First-principles data

- trigonal ordered MoSSe$_{0.5}$Te$_{0.5}$ (P3m1), -2% strain applied along the [0001] axis: PBE+D3(BJ) lowest optical phonon frequency at Γ (imaginary shown as negative) 38.91 cm⁻¹
- rhombohedral B$_3$Ba$_3$F$_3$HgMg$_2$O$_9$ (R3): SevenNet-0 (machine-learned potential) lowest optical phonon frequency at Γ (imaginary shown as negative) 14.53 cm⁻¹
- hexagonal MoSSe (P-6m2), +0.5% strain applied along the [0001] axis: PBE+D3(BJ) lowest optical phonon frequency at Γ (imaginary shown as negative) 32.86 cm⁻¹
- cubic SnZr$_3$ (Fm-3m), +3% strain applied along the [111] axis: GGA-PBEsol lowest optical phonon frequency at Γ (imaginary shown as negative) 110.8 cm⁻¹
- PbZnSe2 (P3m1): PET-MAD-S 1.6 (machine-learned potential) (remark: doubtful: it relaxed to a cell whose proportions differ from the given one's by over 8%) lowest optical phonon frequency at Γ (imaginary shown as negative) -29.59 cm⁻¹
- hexagonal RhRu$_3$ (P-6m2): r²SCAN lowest optical phonon frequency at Γ (imaginary shown as negative) 126.0 cm⁻¹
- CuAu-ordered In$_{0.5}$Ga$_{0.5}$Sb (P-4m2), (001) plane strained biaxially by -0.5%: PBE+D3(BJ) lowest optical phonon frequency at Γ (imaginary shown as negative) 37.86 cm⁻¹
- hexagonal close-packed lithium, +2% [11-20] uniaxial strain, lateral dimensions fixed: MEAM (force field) lowest optical phonon frequency at Γ (imaginary shown as negative) 123.4 cm⁻¹
- Se (P3121): PBE+D3(BJ) lowest optical phonon frequency at Γ (imaginary shown as negative) 127.4 cm⁻¹
- Li3PO4 (I4/mmm): SevenNet-0 (machine-learned potential) lowest optical phonon frequency at Γ (imaginary shown as negative) -596.0 cm⁻¹
- trigonal mercury telluride (P3$_2$21), (0001) plane strained biaxially by +2.25%: PET-MAD-S 1.6 (machine-learned potential) lowest optical phonon frequency at Γ (imaginary shown as negative) 25.22 cm⁻¹
- tetragonal CuF$_6$MnV (P4$_2$nm): MACE-MPA-0 (machine-learned potential) lowest optical phonon frequency at Γ (imaginary shown as negative) 27.59 cm⁻¹
- rhombohedral ordered Ga$_{0.5}$Al$_{0.5}$ (R-3m), (0001) plane strained biaxially by -1%: GGA-PBEsol (remark: doubtful: the k-mesh, or the interpolation on it, may be too coarse) lowest optical phonon frequency at Γ (imaginary shown as negative) 84.23 cm⁻¹
- orthorhombic CoFe$_3$Ni$_7$Pd (Pmm2): EAM (force field) lowest optical phonon frequency at Γ (imaginary shown as negative) 96.08 cm⁻¹
- platinum diselenide, sheet: GGA-PBE lowest optical phonon frequency at Γ (imaginary shown as negative) 170.3 cm⁻¹
- HfSnSi2O8 (I-4m2): MACE-MPA-0 (machine-learned potential) lowest optical phonon frequency at Γ (imaginary shown as negative) 136.1 cm⁻¹
- InGaP2 (P-4m2), on the lattice of InGaAs2: GGA-PBE lowest optical phonon frequency at Γ (imaginary shown as negative) 82.86 cm⁻¹
- rhombohedral ordered Cd$_{0.5}$Zn$_{0.5}$O (R3m), (0001) plane strained biaxially by +1%: GGA-PBEsol lowest optical phonon frequency at Γ (imaginary shown as negative) 47.66 cm⁻¹
- rhombohedral FeLa$_2$NaO$_6$ (R-3): SevenNet-0 (machine-learned potential) lowest optical phonon frequency at Γ (imaginary shown as negative) 88.11 cm⁻¹
- 2H-tungsten diselenide, ε$_{biax}$ = +2% in the (0001) plane, all other strains zero: LDA lowest optical phonon frequency at Γ (imaginary shown as negative) 22.16 cm⁻¹
- cubic potassium trifluorostannate(II) (Pm-3m): GGA-PBEsol lowest optical phonon frequency at Γ (imaginary shown as negative) -166.2 cm⁻¹
- tantalum disulfide, sheet, strained +1.6% along both in-plane axes: PET-MAD-S 1.6 (machine-learned potential) lowest optical phonon frequency at Γ (imaginary shown as negative) 211.8 cm⁻¹
- SiGe (R-3m): PET-OMAD-S (machine-learned potential) lowest optical phonon frequency at Γ (imaginary shown as negative) 69.62 cm⁻¹
- germanium monosulfide, sheet, strained -2% along both in-plane axes: MACE-MPA-0 (machine-learned potential) lowest optical phonon frequency at Γ (imaginary shown as negative) 82.95 cm⁻¹
- orthorhombic GeHf$_2$O$_6$ (C222): GGA-PBE (remark: doubtful) lowest optical phonon frequency at Γ (imaginary shown as negative) -28.83 cm⁻¹
- delafossite LuAgO2 (R-3m), +0.5% uniaxial strain along [11-20]: GGA-PBEsol lowest optical phonon frequency at Γ (imaginary shown as negative) 77.94 cm⁻¹, average high-frequency dielectric constant 5.367, long-wavelength refractive index n$_∞$ averaged over polarisation directions 2.317
- wurtzite CdTe (P63mc), at 1.5 GPa: Stillinger-Weber (force field) lowest optical phonon frequency at Γ (imaginary shown as negative) 53.74 cm⁻¹
- tetragonal hafnium silicon selenide (P4/nmm), (001) plane strained biaxially by -1%: PET-OMat-S (machine-learned potential) (remark: doubtful: it relaxed to a cell whose proportions differ from the given one's by over 8%) lowest optical phonon frequency at Γ (imaginary shown as negative) 79.81 cm⁻¹
- cubic CuNiPdZn (F-43m): PET-OMat-S (machine-learned potential) lowest optical phonon frequency at Γ (imaginary shown as negative) 161.2 cm⁻¹
- L10 IrV, (001) plane strained biaxially by +0.75%: GGA-PBE lowest optical phonon frequency at Γ (imaginary shown as negative) 155.7 cm⁻¹
- tetragonal Ag$_2$NiRu (P4/mmm): PET-OMat-S (machine-learned potential) lowest optical phonon frequency at Γ (imaginary shown as negative) 85.40 cm⁻¹
- Cu2ZnSnSe4 (I-42m), +0.5% biaxial strain in the (100) plane: GGA-PBE lowest optical phonon frequency at Γ (imaginary shown as negative) 57.30 cm⁻¹